Neutral Mo on the Si site (Mo_Si) (next to 10 Mo) in Mo10Si5P in C2, No. 5 (32-atom cell, chemical potentials of the pure elements) was studied in r²SCAN, where its defect formation energy equals 1.88 eV.
Br substituting for S (next to 3 Mo) in WMoSTe3 in P3m1 (1 in 6) was studied in r²SCAN (remark: doubtful: it includes the strain energy of another functional's geometry), where its substitutional energy equals 0.80 eV.
Within PBEsol, a (110)-oriented film of ZnAu2Y3 (approximately 13 Å thick, with Li on the outermost Au sites) is found to have a vacuum work function of 3.51 eV.
A free-standing 2D crystal of SnZrSSe3 in Pm, No. 6 (2-layer-thick film) was studied in LDA (remark: doubtful), where its EA equals 5.63 eV.
Within PBEsol, a Zn substitutional on Si (Zn_Si) (site 2 of 2) in SiO2 (silicon(IV) oxide) in Ibam, No. 72 (1/12 substitution) is found to have a net magnetic moment of the simulation cell (spin only) of 2 μ_B and a max. atomic spin moment ms of 0.320 μ_B.
Within HSE06, a neutral vacancy on the Te sublattice (V_Te) (site 4 of 4) in MoW2Se2Te4 in P3m1, No. 156 (periodic cell with 36 atoms) is found to have a calculated max. energy gap near EF of 0.393 eV and a calculated E_gap (HOMO-LUMO) of 0.393 eV.
A Sb substitutional on Te (Sb_Te) (4-fold site) in InK6Te4Cl in P63mc, No. 186 (1/8 substitution) was studied in r²SCAN, where its cell length a equals 11.41 angstrom, its length of lattice vector c equals 8.096 angstrom, its mean dopant–nearest-neighbour distance equals 2.789 angstrom and its relative change in mean atomic volume equals 0.760 %.
Neutral Y on the Sc site (Y_Sc) in ScYB4 in P6/mmm, No. 191 (periodic cell with 24 atoms) was studied in TM, where its density of states within about 0.4 eV of the Fermi energy equals 0.315 states/eV per atom.
the MoRh2O6 (001) surface in P42/mnm, No. 136 (9.0 Å thick film) was studied in LDA, where its density of states within about 0.2 eV of the Fermi energy equals 0.609 states/eV per atom.
Sc2GaIn3P6 in C222, No. 21 was studied in PBEsol+SOC, where its harmonic average of the effective mass of holes over crystal directions equals 0.540 m₀.
the SnAgCsCl6 (11-20) surface in P312, No. 149 (6.8 Å thick film) was studied in PBEsol, where its mean distance to the closest neighbouring atom equals 2.464 angstrom, its slab thickness between the outermost nuclei equals 5.739 angstrom and its minimum nearest-neighbour distance equals 2.311 angstrom.
AlTa8 in C2/m, No. 12 was studied in r²SCAN, where its density of states within about 0.4 eV of the Fermi energy equals 0.914 states/eV per atom.
Cd4Pd3 in Immm, No. 71 was studied in SOGGA, where its density of states within about 0.4 eV of the Fermi energy equals 0.293 states/eV per atom.
Within HSE06, Hf5Si4 in P41212, No. 92 is found to have a density of states within about 0.4 eV of the Fermi energy of 0.405 states/eV per atom.
Within HSE06, a neutral Mg-on-Sc antisite (14-fold site) in MgSc3Au2 in P4/mmm (54-atom cell, from the pure elements) (remark: doubtful: it includes the strain energy of another functional's geometry) is found to have a defect formation energy of 0.32 eV.
Within r²SCAN, the Al8Cr (001) surface in I4/mmm, No. 139 (5.9 Å thick film) is found to have a surface energy σ of 1.25 J/m².
Mn4TaHf3 in P4/mmm, No. 123 was studied in LDA, where its density of states within about 0.2 eV of the Fermi energy equals 1.006 states/eV per atom and its max. atomic spin moment ms equals 0.002 μ_B.
Within vdW-DF3-opt2, a neutral Sb-on-Ca antisite in CaScSb in I4/mmm (30-atom cell) is found to have a density of states within about 0.4 eV of the Fermi energy of 0.887 states/eV per atom.
Within r²SCAN, a Pd substitutional on Zn (Pd_Zn) in Cu2ZnSnS4 (copper zinc tin sulphide) in I-42m, No. 121 (1/4 substitution) is found to have a substitutional energy of 1.90 eV.
Within r²SCAN, HgZnGe2P3As in P1, No. 1 is found to have a transverse wave speed cT in a polycrystalline solid of 2.841 km s⁻¹ and an elastic Debye temperature θD of 336.3 K.
the Ga2Pd6Sc (110) surface in C2/m, No. 12 (7.7 Å thick film) was studied in HISS (remark: doubtful: it includes the strain energy of another functional's geometry), where its surface energy σ equals 1.40 J/m².
GaAlPt2Ti2Li2 in P4mm, No. 99 was studied in PBEsol, where its volume per atom equals 14.7 A^3/atom.
Within HSE06, Pd7Nb in Fmmm, No. 69 (remark: doubtful) is found to have a density of states within about 0.4 eV of the Fermi energy of 0.374 states/eV per atom.
Within r²SCAN, Cd2Zn2S3Se in R3m is found to have a harmonic average of the effective mass of holes over crystal directions of 0.370 m₀.